Simulation summary

Be3MgO4 (beryllium magnesium oxide) [No. 6] was studied in MACE-MPA-0 (machine-learned potential), where its lowest optical phonon at the zone centre (negative if imaginary) equals 219.1 cm⁻¹.
Within PET-MAD-S 1.6 (machine-learned potential), intermetallic CdAgCu [No. 74] is found to have a lowest optical phonon at the zone centre (negative if imaginary) of -39.37 cm⁻¹.